Simulation summary

Mg3PdCu (Cmcm) by r2SCAN → optical dielectric constant (real part, 633 nm) -11, ε_2 at 633 nm 11